orthorhombic SrV2O5 (Pmmn) was studied in DFT-PBEsol, where its Debye temperature from elastic wave velocities equals 448.1 K.

Ca2RuCoSn4 (Amm2) was studied in DFT-PBEsol, where its Debye temperature from elastic wave velocities equals 292.4 K.

orthorhombic gallium tantalate (GaTaO4) (Cmmm) was studied in DFT-HSE06, where its Debye temperature from elastic wave velocities equals 557.4 K.

Within DFT-PBEsol, D0a NbNi3 is found to have a Debye temperature from elastic wave velocities of 447.1 K.

Within DFT-PBEsol, monoclinic Na2Ge2Se5 (P21/c) is found to have a Debye temperature from elastic wave velocities of 138.0 K.

Mg3AsCl3 (Pm) was studied in DFT-r2SCAN, where its Debye temperature from elastic wave velocities equals 213.3 K.

triclinic MgZn3Hg2S6 (P1) was studied in DFT-HSE06, where its Debye temperature from elastic wave velocities equals 265.4 K.

Within DFT-r2SCAN, monoclinic LiScHfCoCu2Al3 (Pm) is found to have a Debye temperature from elastic wave velocities of 377.4 K.

monoclinic La3Au2Pb4 (C2/m) was studied in DFT-r2SCAN, where its Debye temperature from elastic wave velocities equals 167.0 K.

Within HISS, tetragonal Cs2Na2Mg4Sb3As (I4mm) is found to have a Debye temperature from elastic wave velocities of 169.1 K.

orthorhombic LiAg4 (Immm) was studied in DFT-r2SCAN, where its Debye temperature from elastic wave velocities equals 211.2 K.

Within DFT-r2SCAN, ScHfPd4Si2 (Amm2) is found to have a Debye temperature from elastic wave velocities of 364.4 K.

Within DFT-PBEsol, hexagonal Li2NbVSe4 (P-6m2) is found to have a Debye temperature from elastic wave velocities of 379.3 K.

orthorhombic Zr3CP (Cmcm) was studied in DFT-r2SCAN, where its Debye temperature from elastic wave velocities equals 526.6 K.

Within DFT-r2SCAN, trigonal TlNiGaF6 (P312) is found to have a Debye temperature from elastic wave velocities of 245.0 K.

tetragonal Ba3CaSe4 (P4/mmm) was studied in DFT-PBEsol, where its Debye temperature from elastic wave velocities equals 230.1 K.

tetragonal Y2NiZn (P4/mmm) was studied in HISS, where its Debye temperature from elastic wave velocities equals 283.9 K.

monoclinic BaSrMgLaTe4 (P2/m) was studied in DFT-HSE06, where its Debye temperature from elastic wave velocities equals 203.4 K.

Within DFT-PBEsol, tetragonal ScCrFe2C (P4/mmm) is found to have a Debye temperature from elastic wave velocities of 576.6 K.

orthorhombic Zr4Ti2TaBi (Amm2) was studied in DFT-PBEsol, where its Debye temperature from elastic wave velocities equals 211.8 K.

tetragonal MnRu5Si4 (P4/mmm) was studied in DFT-PBEsol (remark: not the ground state), where its Debye temperature from elastic wave velocities equals 517.0 K.

trigonal Sr2SnTe3 (P-3m1) was studied in DFT-r2SCAN, where its Debye temperature from elastic wave velocities equals 209.8 K.

orthorhombic TiSn4 (Cmmm) was studied in r2SCAN+D3(BJ), where its Debye temperature from elastic wave velocities equals 266.3 K.

Within WC, orthorhombic RbNa2Bi (Pmmn) is found to have a Debye temperature from elastic wave velocities of 132.3 K.

Within DFT-r2SCAN, Ru2Ta2C3 (C2/m) (on the lattice of Cr2Ta2C3) is found to have a Debye temperature from elastic wave velocities of 500.3 K.

AuInS2 (P42/m) was studied in DFT (LDA) (remark: doubtful: it relaxed to a cell whose proportions differ from the given one's by over 8%), where its Debye temperature from elastic wave velocities equals 112.1 K.

Within vdW-DF2, tetragonal Sr4Sb2S (I4/mmm) is found to have a Debye temperature from elastic wave velocities of 193.3 K.

Within HSE12, trigonal SrPb2Te3 (P-3m1) (in the unit cell of SrSn2Te3) is found to have a Debye temperature from elastic wave velocities of 194.8 K.

orthorhombic Zr2PdSi2 (Immm) was studied in SevenNet-0 (machine-learned potential), where its Debye temperature from elastic wave velocities equals 378.6 K.

orthorhombic HfZr4In (Cmmm) was studied in DFT-PBEsol, where its Debye temperature from elastic wave velocities equals 249.5 K.

Within PET-OMAD-S (machine-learned potential), In3Ga4AlN8 (Pm) is found to have a Debye temperature from elastic wave velocities of 495.2 K.

Within DFT-r2SCAN, triclinic Sr2Se3 (P-1) is found to have a Debye temperature from elastic wave velocities of 209.5 K.